Calculated properties

At the DFT-PBEsol level, ordered GeTe₀.₂₅Se₀.₇₅ in R3m, #160 (+2.4% uniaxial strain along [0001]) shows a lattice constant a of 7.938 Å, a lattice parameter c of 10.32 Å, a density of 5.794 g/cm³, an avg. NN distance r_NN of 2.667 Å, a d_min(Ge–first shell) of 2.645 Å and a d_max from Ge to its first coordination shell of 3.105 Å.
At the DFT-PBE level, HfZrN2 in P-6m2 (P-6m2 order with 50% unlike pairs) shows a lattice constant a of 3.173 Å, a lattice parameter c of 16.42 Å, a density of 10.36 g/cm³ and an avg. NN distance r_NN of 2.281 Å.